{"formula": "a Si vacancy near the interface of SiO2 on 4H-SiC(1-100)", "case": "2.1 Å into the 4H-SiC from interface 2, at a site bonded to 4 C", "xc": "hybrid DFT (HSE06)", "remark": "one site in one model; one charge is only metastable; the defect moves or rebonds away from this site; includes a wider rearrangement of the stack; this method missed its lab check; includes rebonding", "fixed-geometry -1 → 0 level above the valence-band edge of 4H-SiC [eV]": 1.12, "E_rel (q: -1 → 0, after the vertical transition) [eV]": 2.20, "configuration-coordinate difference ΔQ between the 0 and -1 charge states [amu^½ Å]": 15.7}